{"formula": "monolayer α-In2Se3-type Ga2Se2Te whose planes run Se, Ga, Te, Ga, Se from the bottom", "case": "in a form with one fourfold metal, as in the polar form, but sheared, on the polar form's lattice", "xc": "r²SCAN", "remark": "not checked against measurements; rough, as the gap is nearly or fully closed; the gap closes away from the polar form, so it's sensitive to the k-mesh; the polar form is unstable", "ΔE relative to the polar phase [meV per 5-atom cell]": -6.62}
{"formula": "monolayer α-In2Se3-type In2SeTe2 whose planes run Te, In, Se, In, Te from the bottom", "case": "in a form with sixfold metals and the middle anion off-centre, on the polar form's lattice", "xc": "LDA", "remark": "not checked against measurements; the gap closes away from the polar form, so it's sensitive to the k-mesh", "ΔE relative to the polar phase [meV per 5-atom cell]": 99.80}